DFT results

a free-standing HfO$_{2}$ slab (parent phase: antipolar orthorhombic Pbca, orientation: (001), cation layers: 6) (indexed on a 10.0 × 5.2 × 5.0 Å cell, bare, doped with 1 Si for Hf per 52 Å² cell, dopants in the outermost cation layer) was studied in r2SCAN on r2SCAN+rVV10 geometries (remark: the same calculation in r2SCAN+rVV10 missed its lab check), where its segregation energy from the film's middle (negative if favorable) equals -2.417 eV per Si. Within BEEF-vdW on rescaled rev-vdW-DF2 geometries, subsurface interstitial O under the Ir(100) surface (1.7 O atoms/nm², most stable site 2.15 to 4.3 Å deep) (remark: the same calculation in rev-vdW-DF2 missed its lab check on pure metals; the real surface reconstructs, unlike this one) is found to have an absorption energy (O taken from gaseous H2O minus H2, negative if exothermic) of 4.61 eV and an energy relative to O on the surface of 4.08 eV. the reaction [MoO$_{2}$(C$_{2}$HO$_{4}$)$_{2}$(H$_{2}$O)] + C$_{2}$H$_{2}$O$_{4}$ ⇌ [MoO$_{2}$(C$_{2}$HO$_{4}$)$_{2}$(C$_{2}$H$_{2}$O$_{4}$)] + H$_{2}$O in aqueous solution (ligand, in any protonation state: oxalate) was studied in ωB97M-V/C-PCM//B3LYP-D4 with no outer waters (remark: not checked against measurements, and ωB97M-V/SMD's mean absolute error on binding constants is 9.3 log units), where its log10 of the equilibrium constant at 25 °C equals -4.4. An O atom (in C5O5W; bonded to C; O-C 1.13 Å) of the adsorbed product of the step W(CO)6 → W(CO)5* + CO* on clean (111) surface of platinum (coverage 0.94 per nm²) was studied in r2SCAN ΔSCF on r2SCAN+rVV10 geometries (remark: its lab check passed, but had no case like this; the program warned about the relaxation's electronic state; the product may have lower forms; a charge-transfer final state, so the main line may lie higher), where its core-level O 1s binding energy (from the Fermi level, calibrated to one measured line) equals 532.66 eV. amorphous In-Ga-Zn-O (In:Ga:Zn = 1:3:6) (defect-free) was studied in r2SCAN with semicore states (remark: such values missed their lab check; a learned potential made the glass), where its mean size of the quadrupole coupling C_Q of ¹⁷O (mean over 8 quenched samples) equals 3.59 MHz, its mean size of the quadrupole coupling C_Q of ¹⁷O (lowest of 8 quenched samples) equals 3.25 MHz, its mean size of the quadrupole coupling C_Q of ¹⁷O (highest of 8 quenched samples) equals 3.85 MHz, its scatter (1σ) of the mean size of the quadrupole coupling C_Q of ¹⁷O (over 8 quenched samples) equals 0.21 MHz, its mean size of the quadrupole coupling C_Q of ⁶⁷Zn (mean over 8 quenched samples) equals 23.1 MHz and its mean size of the quadrupole coupling C_Q of ⁶⁷Zn (lowest of 8 quenched samples) equals 21.2 MHz. Within DFT-PBEsol, the band of the bend of OH bonded to Si (the higher in wavenumber of 2 such; one mode per cell) at the reacting site before the step Al-O-H* + Hf(NMe2)4 → Al-O-Hf(NMe2)3* + HNMe2 (earlier: AlMe3 monomer binds at O-H and loses Me as CH4, then H2O replaces the grafted group's Me with OH, releasing CH4 (twice)) on α-cristobalite SiO2(101) with 4.9 single silanols per nm² (1.6 nm² cell) (remark: not checked against measurements) is found to have an infrared intensity (per cell, field normal to the surface) of 74 km/mol. the gas-phase dissociative electron attachment e⁻ + Ti(CH2tBu)Cl3 → TiCl3 + CH2tBu⁻ was studied in PBE0-D3(BJ)//ωB97X-D3(BJ) (remark: not checked against measurements), where its thermochemical threshold energy at 0 K equals 2.12 eV. Si$_{3}$H$_{8}$* → SiH$_{3}$SiH$_{2}$SiH$_{2}$* + H* on Mo$_{3}$Si(110), Si-terminated, 3.0 CO nm⁻² precoverage (1.35 nm² cell) was studied in harmonic transition-state theory on optB88-vdW//rev-vdW-DF2 (remark: the same calculation in rev-vdW-DF2 missed its lab check on clean surfaces' barriers), where its log10 of the backward rate constant in s⁻¹ (300 °C, per site at unit coverages) equals 12.7 and its log10 of the reaction probability per collision from the gas (300 °C, if the layer doesn't block it) equals 0.0. a freestanding (001)-oriented monoclinic HfO$_{2}$ (P21/c) thin film with a thickness of 6 cation layers (2×1 cell, bare, doped with 2 Dy for Hf and 1 O vacancy per 53 Å² cell, dopants in the middle layers) was studied in PBEsol on r2SCAN+rVV10 geometries (remark: not checked against measurements), where its solution energy (taking up bixbyite Dy2O3 and giving off monoclinic HfO2) equals 0.771 eV per Dy and its magnitude of the change on doping in the vacuum-level step equals 0.43 eV. Within DFT-HSE06, the complex formed by a Si-on-Al substitution and a Hf-on-Al substitution (Si$_{\mathrm{Al}}$–Hf$_{\mathrm{Al}}$) in wurtzite AlN (charge -1, spin 1/2, about Cs symmetry, nucleus: Hf with 5 N at 2.00 to 2.93 Å and 1 Si at 2.58 Å, part of the defect and with the most spin) (remark: hardly checked against measurements for such a metal; the orbital term is left out, and may be large; the isotropic part lacks core polarization) is found to have an isotropic ¹⁷⁷Hf hyperfine coupling a of -15.1 MHz and an axial ¹⁷⁷Hf hyperfine coupling b (A∥ = a + 2b) of -8.69 MHz. Within r2SCAN+rVV10, the etch step (*Si)GeCl3 + Cl(g) → *Si• + GeCl4(g) (Cl• breaking the last Ge-Si back bond, from the Ge side; once the site has reacted with 2 Cl2) on Si0.5Ge0.5(100)-(2×1), with one Cl on each dimer atom (at a site where one Ge atom starts bonded to Cl at 2.17, Cl at 2.18, Cl at 2.19, Si at 2.53 Å, 1.22 nm² cell) (remark: this method missed its lab check on barriers; a lower path may exist; includes the strain of a crowded layer; one random arrangement of the alloy; semilocal DFT tends to lower or remove radicals' barriers) is found to have an activation barrier (from the adsorbed state) of 0.43 eV, a reverse barrier (from the adsorbed products) of 4.07 eV and an overall barrier (largest rise from any state to a later one, desorption included) of 0.43 eV. The reaction Nb-O + H2S → Nb-SH + H-O of one molecule with one Nb-O bond in Nb$_{2}$O$_{5}$ (amorphous) (at one 1.86 Å bond picked as typical, with the attacked Nb bonded to 6 O, and the leaving O to 2 Nb at an angle of 145° to the bond) was studied in r2SCAN+rVV10 (remark: this method missed its lab check on reaction energies; a learned potential made the glass; other bonds change too; the search is unsure in glasses with a metal; the molecule splits at another bond first), where its free energy of reaction (each gas at 1 bar, 25 °C) equals 1.08 eV, its free energy of reaction (each gas at 1 bar, 400 °C) equals 1.71 eV and its free energy of reaction (each gas at 1 bar, 900 °C) equals 2.50 eV. Within PBEsol on r2SCAN geometries, P_Ru in a-Ru$_{80}$P$_{20}$ (mean over sites) (remark: not checked against measurements; a learned potential made the glass; some hops differ from the host atom's; sites were chosen for an easy hop of the host's atom) is found to have a binding energy to a neighbouring Ru vacancy (positive if they attract) of 0.15 eV. the gas-phase reaction V(SiH3)Cl3 → VCl3 + SiH3 was studied in a collision-limit estimate on ωB97M-V//PBE0-D3(BJ) (remark: not checked against measurements), where its log10 of an upper bound on the high-pressure rate constant in s⁻¹ (200 °C) equals 3.7, its log10 of an upper bound on the high-pressure rate constant in s⁻¹ (300 °C) equals 6.2 and its log10 of an upper bound on the high-pressure rate constant in s⁻¹ (400 °C) equals 8.0. The complex formed by the H interstitial and a N-on-O substitution (H$_{\mathrm{i}}$–N$_{\mathrm{O}}$) in InGaZnO$_{4}$ in P2/m, monoclinic (with its cations ordered, on the O site with 2 Ga + 2 Zn neighbours at a mean 2.03 Å, net spin 1 μB at charge +3 and 0 μB at charge +2, in a metastable form at charge +2) was studied in HISS (remark: one charge is never the lowest (negative U); the pair isn't bound at some charges; such values missed their lab check), where its emission width at 0 K (electron capture at charge +3) equals 0.53 eV. Within r2SCAN with HSE06 band edges, a Pd-on-Li substitution (Pd$_{\mathrm{Li}}$) in LiNbO3-type LiTaO$_{3}$ (with the pure elements as reservoirs) (remark: not checked against measurements) is found to have a formation energy with Fermi level in mid gap of 4.56 eV and a most stable charge with Fermi level in mid gap of 1 e. Within r2SCAN on r2SCAN+rVV10 geometries, a C atom (bonded to 3 H and N; C-N 1.44 Å; one of 4 alike) of intact adsorbed Sn(NMe2)4 on clean (110) surface of tungsten (coverage 0.88 per nm²) (remark: at best metastable, as a reacted form is lower) is found to have a Bader charge of C (ground state) of 0.36 e, a Bader charge of C (with the core hole, counting its charge) of -0.76 e and an adsorbate's gain of Bader electrons with the core hole (which overstates the charge transfer) of 0.53. The complex formed by a Mg-on-B substitution and a C-on-N substitution (Mg$_{\mathrm{B}}$–C$_{\mathrm{N}}$) in hexagonal BN (at the measured lattice, charge 0, atom: Mg with 3 N at 1.94 to 2.14 Å and 1 C at 2.11 Å, part of the defect) was studied in HSE06 ΔSCF on r2SCAN geometries (remark: such values missed their lab check, which had only other elements; the frozen core may make Mg's shifts 10 to 20% too large), where its core-level Mg 2p binding-energy shift (relative to Mg on B's site at charge -1) equals 2.39 eV. a bilayer of BiTeI (I-Bi-Te from the bottom) on BiTeI (Te-Bi-I from the bottom) midway between AbC AcB and AbC BaC stacking (sites lettered from the bottom, anions in capitals) was studied in optB86b-vdW (remark: not checked against measurements; sensitive to the choice of valence shells), where its energy relative to AbC AcB stacking equals 17.92 meV per unit cell and its interlayer spacing between the facing atomic planes equals 3.423 Å. Within r2SCAN molecular dynamics, the recoil ejection of TiO from the surface of initially bare TiN(100), with N replaced by O at 8.4 per nm² (kick along the outward normal to the group TiO as a whole with ligands that it shared with its neighbours, which has 2 Ti-N, 2 Ti-O and 4 O-Ti bonds to the surface and whose Ti lies 0.36 Å below the highest atom, 0.71 nm² cell at 0 K, one trajectory after a recoil of 10.32 eV) is found to have a magnetic moment within the TiO's atomic spheres (at 9.54 fs) of 0.83 μB, a magnetic moment within the TiO's atomic spheres (at 20.12 fs) of 1.20 μB, a magnetic moment within the TiO's atomic spheres (at 31.69 fs) of 1.34 μB, a magnetic moment within the TiO's atomic spheres (at 44.69 fs) of 1.19 μB, a magnetic moment within the TiO's atomic spheres (at 62.43 fs) of 1.34 μB and a magnetic moment within the TiO's atomic spheres (at 82.05 fs) of 1.60 μB. An O atom (bonded to 2 In and 1 Ga at 1.85 to 2.23 Å) in amorphous In-Ga-Zn-O (In:Ga:Zn = 3:2:1) (defect-free, quenched sample 3) was studied in r2SCAN with semicore states (remark: such values missed their lab check; a learned potential made the glass), where its quadrupole coupling C_Q of ¹⁷O equals 4.89 MHz. The complex formed by a P-on-Si substitution and a P-on-Si substitution (P$_{\mathrm{Si}}$–P$_{\mathrm{Si}}$) in β-Si$_{3}$N$_{4}$ (net spin 1 μB at charge -1 and 0 μB at charge -2) was studied in DFT-r2SCAN (remark: it has rearranged away from the named sites; one charge is never the lowest (negative U); such barriers missed their lab check, and real ones can be far lower), where its classical capture barrier from the configuration-coordinate curves (electron capture at charge -1) equals 0.00 eV, its Marcus capture barrier (electron capture at charge -1) equals 0.00 eV, its classical capture barrier from the configuration-coordinate curves (hole capture at charge -2) equals 2.11 eV and its Marcus capture barrier (hole capture at charge -2) equals 1.14 eV. A Mn-on-Ge substitution (Mn$_{\mathrm{Ge}}$) in rutile GeO$_{2}$ (charge 0, spin 3/2, about D2h symmetry, nucleus: Ge with 6 O at 1.87 to 1.91 Å, 2.87 Å from the atom with the most spin, mean of 2 alike) was studied in r2SCAN on HSE06 geometries, where its quadrupole coupling eQVzz/h of ⁷³Ge equals 16.0 MHz and its net spin on the atom (in its Voronoi cell) equals 0.007 electrons. Within HSE06 ΔSCF on r2SCAN geometries, the complex formed by a vanadium-on-Si substitution and a Ga-on-Si substitution in 4H-SiC in P6$_{3}$mc, hexagonal (4H polytype, charge 0, on the Si site with 4 C at 1.89 to 1.90 Å and the Si site with 4 C at 1.88 to 1.89 Å, atom: C with 1 V at 1.87 Å, 2 Si at 1.87 Å and 1 Ga at 2.05 Å, 1.9 Å from the defect) (remark: such values missed their lab check) is found to have a core-level C 1s binding-energy shift (relative to the same site in the perfect crystal) of -0.20 eV and a core-level C 1s binding-energy shift (relative to the mean over C's sites in the perfect crystal) of -0.17 eV.